formula  case  theory  defect formation energy [eV]
CuPt-ordered InAlP₂  neutral P-on-In antisite defect, pure-element reservoirs, 28-atom supercell  DFT-PBEsol  1.7